{"formula": "w-GaN:Lu with Lu at 8.33% of cation sites", "case": "stress-free, Ga44Lu4N48 SQS supercell, one configuration", "xc": "LDA", "remark": "not checked against measurements", "square of the thickness-mode electromechanical coupling factor kt [%]": 3.1}
{"formula": "gaseous SnO2⁻", "case": "doublet, anion of: tin dioxide", "xc": "ωB97X-D3(BJ)", "Hirshfeld charge on Sn [e]": 0.21, "Hirshfeld charge per O atom [e]": -0.60, "Hirshfeld spin density on Sn": 0.37, "Hirshfeld atomic spin population of each O": 0.32}
{"formula": "wurtzite GaN", "case": "(H(i) + F(i)) complex, charge +1, spin 1/2, about C1 symmetry, nucleus: Ga with 4 N at 1.92 to 1.95 Å, 4.38 Å from the atom with the most spin", "xc": "r2SCAN on HSE06 geometries", "remark": "a lower, rearranged state exists; the isotropic part lacks core polarization; in a test radical the isotropic part was over 25% off the all-electron value", "⁶⁹Ga isotropic hyperfine coupling [MHz]": 7.91, "anisotropic part (A∥ − a_iso)/2 of the ⁶⁹Ga hyperfine interaction [MHz]": 2.52}
{"formula": "gaseous WF2(OH)", "case": "name: difluoro(hydroxo)tungsten", "xc": "ωB97M-V without VV10//ωB97X-D3(BJ)", "remark": "a ground state's spin is unsure", "molecular dipole moment [D]": 1.98}
{"formula": "the gas-phase ligand exchange Si(CH3)3(N(CH3)2) + AlCl3 → SiCl(CH3)2(N(CH3)2) + Al(CH3)Cl2", "xc": "ωB97X-D3(BJ)", "interatomic distance R(Si-Cl) of the newly created bond in the first product [Å]": 2.09, "Mayer bond order (MBO) of the newly formed Si–Cl bond in the first product": 1.10, "Hirshfeld partial charge on the Si atom of the first product [e]": 0.40, "r_Al–C (new bond in product 2) [Å]": 1.93, "MBO of the newly formed Al–C bond in product 2": 1.13, "q_Hirshfeld(Al) in product 2 [e]": 0.56}
{"formula": "CH2C* dissociation to CHC* + H* on Si-terminated PtSi(011) (cell axes ordered b < a < c)", "xc": "harmonic transition-state theory on rev-vdW-DF2", "remark": "this method missed its lab check on barriers; the surface itself rearranges", "log10 k_fwd (s⁻¹) at 200 °C": 6.2, "log10 k_fwd (s⁻¹) at 300 °C": 7.4, "log10 k_fwd (s⁻¹) at 400 °C": 8.3}
{"formula": "free pair of neutral copper and iridium atoms", "case": "head-on approach along the lowest potential curve found, at the stated c.m. energy", "xc": "scalar-relativistic Hartree-Fock", "remark": "not checked against measurements", "distance of closest approach r0 at E = 300 eV [Å]": 0.871, "distance of closest approach r0 at E = 1000 eV [Å]": 0.656, "distance of closest approach r0 at E = 3000 eV [Å]": 0.4823}
{"formula": "RuAl6", "sg": "No. 63", "case": "at the r2SCAN equilibrium geometry, lattice constants ordered b < a < c", "xc": "HSE06", "ballistic conductance per unit area across the (001) plane [×10¹⁵ S/m²]": 0.312, "ballistic conductance per unit area across the (100) plane [×10¹⁵ S/m²]": 0.151, "ballistic conductance per unit area across the (010) plane [×10¹⁵ S/m²]": 0.380, "ballistic conductance per unit area across the (110) plane [×10¹⁵ S/m²]": 0.307, "ballistic conductance per unit area across the (101) plane [×10¹⁵ S/m²]": 0.246, "ballistic conductance per unit area across the (011) plane [×10¹⁵ S/m²]": 0.370}